First-principles data

r2SCAN+U+rVV10 predicts that Tl2MoCl6 in I4/mmm has a mean electron mass of 1.60 electron masses.
DFT (r2SCAN) gives ZrW2O8 in Pmn2_1, No. 31 a mean electron mass of 0.88 electron masses.
r2SCAN+rVV10 gives Rb2K3InBr6 in C2/m, No. 12 a mean electron mass of 0.80 electron masses.
r2SCAN+rVV10 gives C10H10Br2Cu2N2 in P-1, No. 2 a mean electron mass of 15.00 electron masses.
DFT (r2SCAN) gives Na5GdMo4O16 in I4_1/a, No. 88 a mean electron mass of 5.30 electron masses.
DFT (r2SCAN) gives Li2LaCeO2Se2 in P4mm, No. 99 a mean electron mass of 6.70 electron masses.
r2SCAN+rVV10 predicts that RaGdAgS3 in C2/m, No. 12 has a mean electron mass of 0.50 electron masses.
r2SCAN+rVV10 gives C5H4Br2S4 in P2_1/c, No. 14 a mean electron mass of 7.70 electron masses.